Calculated properties

Calculations on a neutral Zn-on-Rh antisite in La2Rh3Zn in R-3m (24-atom cell) with r²SCAN+SOC yield a density of electronic states g(E) within roughly 0.4 eV on either side of the Fermi level of 0.441 states/eV per atom.